Computed values

| Formula | System | Theory | Remark | Result |
|---|---|---|---|---|
| H-terminated InN(0001) apart from the reaction site | reaction H2(g) + C2H5* → H* + C2H6(g) (exchange with a surface group; the molecule's H atom bonds to the surface group's C atom, and the rest of the molecule stays on the surface) at a surface In atom, fractional H surface coverage 0.75, In-H at a neighbouring site, slab supercell with 1.30 nm² surface area per side | r2SCAN+rVV10 | - | TS distance between the H and C atoms that become bonded 1.55 angstrom; d(H–H) at the TS (bond cleaved) 0.95 angstrom; transition-state interatomic distance of the In–C bond broken in the reaction 2.37 angstrom; lower bound on ν‡ (imaginary mode, absolute value) 865 cm^-1 |
| α-cristobalite SiO₂(101) surface with 4.9 single silanol groups/nm² | reaction Al-O-H* + InMe3 → Al-O-InMe2* + CH4 (next cycle's ligand exchange; following O-H* + AlMe3 → O-AlMe2* + CH4 and then O-AlMe2* + H2O → O-AlMe(OH)* + CH4 and then O-AlMe(OH)* + H2O → O-Al(OH)2* + CH4; the grafted Al is bonded to one O and one OH of the surface), in-plane supercell area of 1.63 nm² | r2SCAN+rVV10 | the reference surface relaxed to a lower form; the starting fragment isn't quite the equation's | saddle-point distance R(H···C) of the bond formed in the reaction 1.47 angstrom; saddle-point distance R(In···O) of the bond formed in the reaction 2.30 angstrom; saddle-point distance R(O···H) of the bond broken in the reaction 1.19 angstrom; saddle-point distance R(In···C) of the bond broken in the reaction 2.37 angstrom; imaginary wavenumber of the transition state (lower limit) 917 cm^-1 |
| 3C-SiC(001)-2×1 with H on all other surface sites | reaction H(g) + CH3* → CH4(g) (abstraction by a radical) at a surface Si atom, H* on an Si next to the site, 1.52 nm² cell | r2SCAN+rVV10 | - | TS distance between the H and C atoms that become bonded 1.53 angstrom; transition-state interatomic distance of the Si–C bond broken in the reaction 2.16 angstrom; lower bound on ν‡ (imaginary mode, absolute value) 1213 cm^-1 |
| rutile SnO₂(110), hydroxylated with 4.7 terminal OH/nm² and 4.7 bridging OH/nm² | reaction O-InMe(dmp)* + H2O → O-In(OH)(dmp)* + CH4 (co-reactant's ligand exchange; following O-H* + InMe2(dmp) → O-InMe(dmp)* + CH4; the grafted In is bonded to two OH of the surface; dmp = 3-dimethylaminopropyl), A = 1.29 nm² per surface cell | r2SCAN+rVV10 | sensitive to the slab's thickness | TS distance between the H and C atoms that become bonded 1.39 angstrom; TS distance between the In and O atoms that become bonded 2.26 angstrom; transition-state interatomic distance of the O–H bond broken in the reaction 1.24 angstrom; transition-state interatomic distance of the In–C bond broken in the reaction 2.51 angstrom; lower bound on ν‡ (imaginary mode, absolute value) 1230 cm^-1 |
| otherwise clean GaN(11-20) surface | reaction H2O(g) + C2H5* → OH* + C2H6(g) (exchange with a surface group; the molecule's H atom bonds to the surface group's C atom, and the rest of the molecule stays on the surface) at a surface Ga atom, H* on an N next to the site, 1.14 nm² cell | r2SCAN+rVV10 | - | TS distance between the H and C atoms that become bonded 1.30 angstrom; transition-state interatomic distance of the O–H bond broken in the reaction 1.40 angstrom; transition-state interatomic distance of the Ga–C bond broken in the reaction 2.11 angstrom; lower bound on ν‡ (imaginary mode, absolute value) 897 cm^-1 |